DFT results

Within r²SCAN+rVV10, the (001) surface plane of CsPd4Sb4 (P2/m) is found to have a work function of 2.60 eV.
Within DFT (PBE), the (0001) surface plane of CsCu3Au6 (P-31m) is found to have a work function of 1.40 eV.